Simulation summary

[rev-vdW-DF2] CH3NC(CH2)NCH3* on Si-terminated CoSi2(111): closest N(ads)–Si(surf) contact = 1.80 angstrom, closest N(ads)–Co(surf) contact = 2.10 angstrom, intra-adsorbate C–C bond length = 1.35 angstrom, longest carbon-nitrogen bond length in the adsorbate = 1.49 angstrom